First-principles data

## Cs2HgBr4 in P21/c
r2SCAN+rVV10 shifted to the HSE06 gap results
refractive index at long wavelengths: 1.81
electronic permittivity: 3.27
refractive index at 589 nm: 1.86
birefringence at long wavelengths: 0.037
birefringence at 589 nm: 0.039
Abbe number: 19

## Cu(NO3)2 in P-1
r2SCAN+rVV10 results
electron mass (at 4° from a): 3.5 m_e
electron mass (at 3° from the normal to the ac plane): 30 m_e

## CrMn$_3$O$_8$ in R-3m, rhombohedral
r2SCAN+U+rVV10 results
energy above hull: 119 meV/atom
density: 4.56 g/cm³

## CMgNi$_2$Rh in P4/mmm, tetragonal
r2SCAN meta-GGA results
absorption of a small sphere in water (400 to 700 nm): 21 μm²/μm³
absorption of a small sphere in water (700 to 1350 nm): 5.5 μm²/μm³

## GeIrSr$_2$ in Amm2, orthorhombic
r2SCAN meta-GGA results
resistivity times mean free path along worst axis: 79.4 ×10⁻¹⁶ Ω m²

## HfRb$_2$Sc$_2$Te$_6$ in C2/m, monoclinic
r2SCAN+rVV10 results
mean Bader charge (Rb): 0.79 e
mean Bader charge (Sc): 1.70 e
mean Bader charge (Hf): 1.90 e
mean Bader charge (Te): -1.15 e

## AuGa$_4$La$_5$ in P4/mmm, tetragonal
r2SCAN meta-GGA results
electrons per atom (filled shells, La 5d): 2.2
band centre from the Fermi level (filled shells, La 5d): -2.05 eV
electrons per atom (filled shells, La 4f): 0.2
band centre from the Fermi level (filled shells, La 4f): -1.22 eV
electrons per atom (filled shells, Au 5d): 9.6
band centre from the Fermi level (filled shells, Au 5d): -4.79 eV

## Cl$_8$Fr$_2$Mn$_3$ in C2/m, monoclinic
r2SCAN+U+rVV10 results
field gradient Vzz (Fr): -31.1 ×10²¹ V/m²
field gradient's asymmetry (Fr): 0.28

## AgPS$_4$Zn in Pna2$_1$, orthorhombic
r2SCAN meta-GGA results
gap slope with pressure: -34.9 meV/GPa
computed gap slope with log volume: 1.44 eV
hydrostatic bulk modulus: 41.1 GPa

## ClLa$_3$N$_2$ in P6$_3$/mmc, hexagonal
r2SCAN meta-GGA results
interband ε2 (0.5 eV): 12
interband ε2 (0.75 eV): 19
interband ε2 (1 eV): 20
interband ε2 (1.25 eV): 17
interband ε2 (1.5 eV): 7.7
interband ε2 (2 eV): 2.2

## AgMgTe$_3$Y in P2$_1$/m, monoclinic
r2SCAN+rVV10 shifted to the HSE06 gap results
refractive index at long wavelengths: 3.15
electronic permittivity: 9.90
refractive index at 589 nm: 3.82
birefringence at long wavelengths: 0.130
birefringence at 589 nm: 0.144
onset of direct absorption at 1 per μm: 1.22 eV

## 5H-AlCaSi
r2SCAN meta-GGA results
bulk modulus: 59 GPa

## AlCu$_3$La$_2$ in P6$_3$/mmc, hexagonal
r2SCAN meta-GGA results
electrons per atom (filled shells, Al 3p): 2.5
band centre from the Fermi level (filled shells, Al 3p): -2.38 eV

## NpTa2N5 in Cmcm
r2SCAN meta-GGA results
hole mass (along a): 0.75 m_e
hole mass (along c): 2.1 m_e
hole mass (along b): 8.9 m_e

## BaIrLa$_3$ in C2/m, monoclinic
r2SCAN meta-GGA results
volume: 40.6 Å³ per atom

## Mg2TiIr5B2 in P4/mbm
r2SCAN meta-GGA results
mean interband ε2 from 800 to 2500 nm: 19